Crystal	Case	Method	Remark	Result
non-polar orthorhombic HfO2 (space group Pbcn) doped with 12.5 cat.% Ti	εxx = εyy = -2% referred to the polar phase's (001) plane, this phase's own lowest-energy orientation, one SQS realization, Hf28Ti4O64	DFT (PBEsol)	not checked against measurements	calculated electronic band gap (counting any defect levels) 3.40 eV
dissociation of adsorbed Al(CH3)3 into adsorbed Al(CH3)2 and CH3 on the Al/Rh-terminated RhAl(110) surface bearing 3.0 PF3 per nm²	1.01 nm² surface supercell	r²SCAN+rVV10//rev-vdW-DF2	the same calculation in rev-vdW-DF2 missed its lab check on clean surfaces' barriers	reverse activation energy relative to the separately adsorbed products 0.46 eV; transition-state energy relative to the gas-phase reactant -1.52 eV
hydroxylated monoclinic HfO2(-111), with 2.3 terminal OH, 2.3 bridging OH and 2.3 H2O per nm²	reaction O-H* + Si2Cl6 → O-Si(SiCl3)Cl2* + HCl (first ligand exchange; SiCl3 = trichlorosilyl), 1.31 nm² surface cell	HSE06-D3(BJ)//r²SCAN+rVV10	r2SCAN+rVV10 missed its lab check on barriers; other bonds change too; the saddle covers only part of the step	forward barrier relative to an intermediate 0.38 eV; TS energy relative to isolated reactants -0.62 eV; reverse reaction barrier, measured from an intermediate 1.15 eV; overall barrier for reaction and desorption, taken as the largest uphill energy difference from any earlier to any later state 0.85 eV
cubic calcium fluoride	point defect V_Ca, overall spin moment 1 μB when the defect charge is +1, 0 μB when it is 0	HSE06 hybrid DFT	one vibration describes it poorly; from an extrapolated curve; such barriers missed their lab check, and real ones can be far lower	height of the crossing point above the initial-state minimum in the configuration coordinate diagram, electron capture at q = +1 2.28 eV; classical activation energy for hole capture at charge 0, from the CC diagram 0.10 eV
amorphous 1:3:2 indium-gallium-zinc oxide	O atom (neighbours Ga at 1.85 Å (which has 4 O), Ga at 1.90 Å (4 O), Zn at 2.19 Å (5 O), Ga at 2.26 Å (5 O); 3.11 Å from the defect) at an O vacancy with one H 3.9 Å away (charge -1; as H on metal; the missing O was bonded to 1 Ga and 3 Zn; the metals nearest to the vacant site are Ga at 1.6 Å, Zn at 1.6 Å, Ga at 2.0 Å, Ga at 3.2 Å and Ga at 3.3 Å)	LAK on r²SCAN geometries	such values missed their lab check; a learned potential made the glass; it may ionize in a larger cell; metals trap two of the electrons, and in HSE06 such forms are almost never as stable as charge +1	oxygen-17 quadrupolar coupling C_Q 4.23 MHz; asymmetry parameter of the nuclear quadrupole interaction 0.76
bare (110)-oriented RuAl surface	ordered monolayer of the phosphonic acid C4H11O3P (R-PO(OH)2 → RPO3H* + ½ H2, R = butyl), 3.19 × 10¹⁴ molecules/cm², 2 per cell	rev-vdW-DF2	not checked against measurements; r2SCAN+rVV10's magnetism here may be an artefact	grafting energy per molecule from the vapour onto the ungrafted surface (favourable when negative) -2.26 eV; grafting energy per unit area from the vapour onto the ungrafted surface (negative = favourable) -7.2 eV/nm²; surface work function prior to functionalisation 4.96 eV
amorphous SiO2 with an OH coverage of 4.1 nm⁻²	etch step (*O)2SiF2 + HF(g) → (*O)SiF3 + *OH (HF breaking the Si-O back bond), initial bond lengths at one Si site: Si–F 1.58 and 1.58 Å, Si–O 1.59 and 1.61 Å, cell area 1.45 nm²	transition-state theory on HSE06-D3(BJ)//r²SCAN+rVV10	r2SCAN+rVV10 missed its lab check on barriers; one patch of a glass that a learned potential made; one site of one small amorphous model; the surface is metastable, as it has a lower form	log10 of the rate coefficient in s⁻¹ for crossing the activation barrier from the adsorbed state, 25 °C -5.7; log10 of the rate coefficient in s⁻¹ for crossing the activation barrier from the adsorbed state, 250 °C 2.0; log10 of the rate coefficient in s⁻¹ for crossing the activation barrier from the adsorbed state, 600 °C 6.1
As dangling bond backed by one As atom, one Ga atom and one In atom near the Al2O3 interface with the As-terminated (001) face of In0.5Ga0.5As	1.3 Å into the In0.5Ga0.5As from interface 1, the upper As-terminated (001) face of In0.5Ga0.5As against Al2O3, total charge 0, reaction: As• + NH3 → As-NH2 + H	r²SCAN+rVV10	one path at one site in one model; the released atom ends up bonded, not free; an end point may not be fully relaxed; may include a change elsewhere in the stack; more than one step, with one saddle converged; the path dips below its end; not checked against measurements	activation energy of the reverse reaction 0.60 eV